PBEsol ΔSCF on r²SCAN+rVV10 geometries gives a Si atom (in a molecule with no bond to the surface; bonded to 3 O and C) of intact adsorbed Si(nPr)(OMe)3 on β-Si₃N₄ (0001) with surface densities of 6.0 nm⁻² for NH₂ and 6.0 nm⁻² for NH (coverage 0.67 per nm²) (remark: not checked against measurements) a core-level Si 2p3/2 binding-energy shift (relative to Si bonded to 3 O and C in gaseous Si(nPr)(OMe)3) of -0.52 eV.

PBEsol ΔSCF on r²SCAN+rVV10 geometries gives a Si atom (bonded to 2 N and 2 C) of intact adsorbed SiMe2(NMe2)2 on bare MgO(100) (coverage 0.71 per nm²) (remark: not checked against measurements) a Si 2p3/2 core-level shift relative to Si bonded to 2 N and 2 C in gas-phase SiMe2(NMe2)2 of 0.27 eV.